CdHg2Te3 (Imm2, No. 44)
functional: DFT (PBEsol)
bulk modulus B0: 42 GPa

Rb4PtPd (R-3m, No. 166), fixed K4PtPd cell
functional: PET-OMat-S (machine-learned potential)
bulk modulus B0: 19 GPa

PdZn3 (P-6m2), on the lattice of PdAg3
functional: DFT-LDA
bulk modulus B0: 47 GPa

Hg3S2Se (P31m, No. 157)
functional: PET-OMat-S (machine-learned potential)
bulk modulus B0: 45 GPa